{"compound": "reaction of HF with Ti(OH)3–OTi(OH)3 (model compound for TiO2) that cleaves the Ti–O linkage in aqueous solution", "system": "1 M etchant, 3 more waters treated explicitly, bond from the metal to the incoming group forms first", "method": "ωB97M-V/SMD//B3LYP-D4", "remark": "this method missed its lab check; the metal has fewer neighbors than in many solids, so may react far more easily than its film; the metal may hold too few waters; ωB97M-V's barriers on metals are below measured ones; forms with a further bridge, which can be much lower, were left out", "gas-phase electronic part of the Gibbs energy barrier at 25 °C [kJ/mol]": 96.9, "continuum solvation part of the Gibbs energy barrier at 25 °C [kJ/mol]": -48.2, "zero-point part of the Gibbs energy barrier at 25 °C [kJ/mol]": -3.4, "thermal enthalpy part of the Gibbs energy barrier at 25 °C [kJ/mol]": -4.6, "entropic (-TΔS) part of the Gibbs energy barrier at 25 °C [kJ/mol]": 7.5}